{"compound": "the gas-phase reaction WCl5 + cyclo[OSiH2OSiH2] → W(OSiH2OSiH2Cl)Cl4", "system": "second reactant: a molecular model of a siloxane ring of two Si; surface modeled: silica", "method": "ωB97X-D3(BJ)", "tungsten–chlorine distance across the broken bond in the product [Å]": 5.42, "Mayer bond order of the broken W-Cl bond in the product": 0.00, "length of the new tungsten–oxygen bond in the reaction product [Å]": 1.80, "W–O Mayer bond order in the product (new bond)": 1.25, "length of the new silicon–chlorine bond in the reaction product [Å]": 2.04, "Si–Cl Mayer bond order in the product (new bond)": 1.16}